Calculated properties

Task: estimate the r2SCAN meta-GGA result for a (001)-oriented surface of celestine (O4SSr) (Pnma) (10.3 Å film).
Answer: surface energy σ 0.48 J m⁻²

Q: What does r2SCAN meta-GGA give for the (110) PbSe2 surface (Pa-3) (7.6 Å film)?
A: The calculated E_gap is 0.00 eV.

Q: What does r2SCAN meta-GGA give for the (010) surface of Ni2AuAgSn4 (C2/m) (10.2 Å film)?
A: The surface energy σ is 1.00 J m⁻².

Q: What does HSE06 hybrid DFT give for a neutral barium self-interstitial in Ag3Al4Ba2Zn (P-4m2) (30-atom cell)?
A: The density of states within about 0.4 eV of the Fermi energy is 0.415 states/eV per atom.

Q: What does DFT (PBEsol) give for a substitutional antimony impurity at the sulfur site in K2MoO2S2 (C2/c) (1 in 8) (remark: doubtful)?
A: The M_tot per cell is 0.500 μ_B and the highest spin moment of any atom is 0.090 μ_B.

Task: estimate the HSE06 hybrid DFT result for the (11-20) RbSbTe2 surface (R3m) (4.4 Å film).
Answer: calculated minimum direct energy gap 2.288 eV

Task: estimate the r2SCAN meta-GGA result for a neutral interstitial boron atom in PtSi2Ti2 (P4/mbm) (30-atom cell).
Answer: largest host-atom relaxation distance 0.197 Å

Task: estimate the AM05 result for a substitutional cadmium impurity at the gallium site in As4Ga2Sr3 (C2/m) (1 in 6).
Answer: density of states within about 0.4 eV of the Fermi energy 0.247 states/eV per atom

Q: What does r2SCAN meta-GGA give for In5Ti2Zr (I4/mmm)?
A: The density of states within about 0.4 eV of the Fermi energy is 0.517 states/eV per atom.

Q: What does PET-MAD-S 1.6+D3(BJ) (machine-learned potential) give for HgMgTe4Zn2 (I-4)?
A: The Hill shear modulus is 17.53 GPa, the E_VRH is 46.49 GPa, the C11 is 59.76 GPa, the C12 is 37.76 GPa, the C13 is 37.14 GPa and the C33 is 56.80 GPa.

Q: What does HSE12s+SOC give for the (010) double perovskite BiLuO6Sr2 surface (11.9 Å film)?
A: The calculated E_gap is 2.70 eV.

Q: What does DFT (PBEsol) give for Ta17RuC9 (R3m)?
A: The density of states within about 0.4 eV of the Fermi energy is 0.346 states/eV per atom.

Q: What does HSE06 hybrid DFT give for a substitutional germanium impurity at the phosphorus site in Al6N5P (P31m) (1 in 6)?
A: The calculated largest energy gap near the Fermi level is 2.571 eV, the calculated ε(lowest unoccupied) − ε(highest occupied) is 0.000 eV, the M_tot per cell is 1 μ_B and the highest spin moment of any atom is 0.319 μ_B.

Task: estimate the evGW@r2SCAN result for antifluorite CMg2.
Answer: calculated largest energy gap near the Fermi level 1.074 eV and calculated ε(lowest unoccupied) − ε(highest occupied) 1.074 eV

Task: estimate the DFT (PBEsol) result for the (100) surface of Mg5In (Amm2) (8.1 Å film) (remark: doubtful).
Answer: density of states within about 0.2 eV of the Fermi energy 0.364 states/eV per atom

Task: estimate the HSE06 hybrid DFT result for a substitutional zirconium impurity at the tantalum site in O5Ta2 (Pmmn) (12.5% Zr).
Answer: calculated largest energy gap near the Fermi level 2.914 eV, calculated ε(lowest unoccupied) − ε(highest occupied) 0.305 eV, M_tot per cell 1 μ_B and highest spin moment of any atom 0.366 μ_B
Experimentally, undoped O5Ta2 (phase not stated) has a band gap of 4.0 eV.

Task: estimate the r2SCAN+rVV10 result for the (100) double perovskite CoO6Sr2W surface (I4/m) (5.5 Å film) (remark: not the ground state).
Answer: highest spin moment of any atom 2.376 μ_B

Q: What does r2SCAN meta-GGA give for Cu substituting for Co in Ti2Co2NiSi4 (P-3m1) (25% Cu) (remark: doubtful: the average over energy may be far from the value at the Fermi level itself, and can even change the other way)?
A: The density of states within about 0.4 eV of the Fermi energy is 0.386 states/eV per atom.

Task: estimate the PBEsol+DMFT result for the (100) surface of RbCrCl3 (C2/c) (12.0 Å film) (remark: not the ground state).
Answer: largest persistent d-electron local moment in the paramagnet 3.950 μ_B and maximum instantaneous local moment of a d shell 4.002 μ_B

Q: What does r2SCAN meta-GGA give for the (010) AlGa5N3Sb3 surface (Cm) (11.1 Å film)?
A: The valence band maximum below the vacuum level is 4.96 eV.

Task: estimate the mTASK result for Mo3Se4 (R-3).
Answer: calculated largest energy gap near the Fermi level 1.457 eV and calculated ε(lowest unoccupied) − ε(highest occupied) 0.076 eV
When Mo3Se4 (R-3) is measured, the band gap is 0 eV (Chevrel phase, a metal, no gap).

Q: What does r2SCAN+D3(BJ) give for a neutral Ge vacancy in GeSiC2 (R3m) (28-atom cell)?
A: The largest host-atom relaxation distance is 0.164 Å.

Q: What does PBEsol+DMFT give for CoSi (Pnma)?
A: The largest persistent d-electron local moment in the paramagnet is 0.221 μ_B, the maximum instantaneous local moment of a d shell is 1.346 μ_B and the mass enhancement factor is 1.524.

Q: What does r2SCAN+rVV10 give for Co3Ta4 (P6/mmm)?
A: The density of states within about 0.4 eV of the Fermi energy is 0.987 states/eV per atom.